With r²SCAN on HSE06 geometries, we obtain for Be on Al's site next to interstitial H in wurtzite AlN (P63mc) (charge -1, spin 1/2, about Cs symmetry, nucleus: Al with 4 N at 1.87 to 1.91 Å, 3.86 Å from the atom with the most spin, mean of 2 alike) (remark: this charge is never the stable one; the isotropic part lacks core polarization) a ²⁷Al isotropic hyperfine coupling constant of 48.5 MHz and an axial part b of the aluminum-27 hyperfine interaction (A∥ = A_iso + 2b) of 3.81 MHz.